Computed values

LAK on r2SCAN geometries predicts that an O atom (bonded to 2 In and 2 Zn; 2.99 Å from the defect) at interstitial H (charge +1; as a hydroxyl; nearest metals Zn at 2.3 Å, Zn at 2.4 Å, Zn at 2.5 Å, Zn at 2.6 Å and Zn at 3.1 Å) in amorphous In-Zn mixed oxide with a molar In-to-Zn ratio of 1:5 (remark: such values missed their lab check; a learned potential made the glass; the sign means little, as η is near 1) has a ¹⁷O QCC (C_Q) of -2.20 MHz.

PBEsol ΔSCF on r2SCAN+rVV10 geometries gives a Cl atom (bonded to Hf, and to In of the surface) of intact adsorbed HfCl4 on clean bixbyite In2O3(111) surface (adsorption density 0.56 nm⁻²) (remark: its lab check passed, but had no case like this; partly dissociated, with a bond stretched by over 18%; at best metastable, as a reacted form is lower) a BE(Cl 2p3/2) relative to E_vac of the surface prior to adsorption (single-line experimental calibration) of 203.72 eV.

DFT-HSE06 gives iron incorporated on the gallium sublattice next to indium incorporated on the gallium sublattice (Fe(Ga)–In(Ga)) in β-Ga2O3 (charge 0, spin 5/2, on the Ga site with 6 O at a mean 2.00 Å and the Ga site with 6 O at a mean 2.00 Å, about C1 symmetry, nucleus: O with 1 Ga at 1.82 Å, 1 Fe at 1.94 Å and 1 In at 2.10 Å, 1.94 Å from the atom with the most spin) a l = 1 component of the spin population in the atom's PAW sphere of 0.109 electrons.

DD-r2SCAN gives fluorine incorporated on the carbon sublattice next to scandium incorporated on the silicon sublattice (F(C)–Sc(Si)) in 4H-SiC (most stable configuration of each charge state) (remark: not checked against measurements) a lowest eigenvalue of the elastic dipole tensor in charge state +2, with the Fermi level at the VBM (positive for lattice expansion) of 7.2 eV, an elastic dipole P_mid (intermediate eigenvalue, positive for outward expansion of the crystal), charge +2, E_F = VBM of 19.7 eV and a largest elastic dipole eigenvalue at charge +2, Fermi energy at the valence-band maximum (positive if the lattice expands) of 20.9 eV.

DD-r2SCAN gives strontium incorporated on the hafnium sublattice next to an oxygen vacancy (Sr(Hf)–V(O)) in baddeleyite-type HfO2 (3-fold Hf-coordinated O site, mean distance 2.08 Å, total magnetic moment 1 μB for q = +1 and 0 μB for q = 0) (remark: one charge is never the lowest (negative U)) a mass-weighted structural difference ΔQ = (Σ m_i ΔR_i²)^½ between charge states +1 and 0 of 3.08 amu^½ Å and a largest atom displacement on changing charge state, +1/0 of 0.22 Å.

ωB97X-D3(BJ) predicts that the abstraction Si(CH3)4(g) + CH3(g) → Si(CH2)(CH3)3(g) + CH4(g) has a reacting C-H bond length in reactant 1 of 1.10 Å, a C-H Mayer BO (reacting bond, reactant 1) of 0.93 and a Hirshfeld partial charge on C at the reaction center of the first reactant of -0.24 e.

ωB97M-V/SMD//B3LYP-D4 predicts that aqueous H2PO4⁻ attack on the Sn-O bond joining Sn(CH3)(OH)2 and OSn(OH)2CH3 in a tin-oxo resist cluster model (extra explicit waters: 3, etchant: 1 M, path: new group binds to the metal first) (remark: this method missed its lab check; rough, as its top isn't a saddle; the metal has fewer neighbors than in many solids, so may react far more easily than its film; the metal may hold too few waters; ωB97M-V's barriers on metals are below measured ones; forms with a further bridge, which can be much lower, were left out) has a gas-phase ΔE_el part of the activation Gibbs energy at 25 °C of -30.7 kJ/mol, a continuum solvation contribution to ΔG‡ at 25 °C of 62.2 kJ/mol, a ΔZPE term of the free-energy barrier ΔG‡ at 25 °C of -6.9 kJ/mol and a thermal enthalpy contribution to ΔG‡ at 25 °C of 1.1 kJ/mol.

DFT-HSE06 predicts that fluorine incorporated on the oxygen sublattice next to yttrium incorporated on the zirconium sublattice (F(O)–Y(Zr)) in hafnium zirconium oxide (HfZrO4) (Pc, monoclinic) (ordered alloy, lowest-energy configuration for each charge state) (remark: not checked against measurements) has a (0/-2) charge transition level above the VBM at -1.5% hydrostatic volume change of 5.487 eV, a (0/-2) charge transition level above the VBM at +1.5% hydrostatic volume change of 5.406 eV, a (0/-2) charge transition level above the VBM at -2% biaxial strain in the (001) plane of 5.413 eV, a (0/-2) charge transition level above the VBM at +2% biaxial strain in the (001) plane of 5.465 eV, a (0/-2) charge transition level above the VBM at -1% strain under uniaxial stress along [100] of 5.420 eV and a (0/-2) charge transition level above the VBM at +1% strain under uniaxial stress along [100] of 5.466 eV.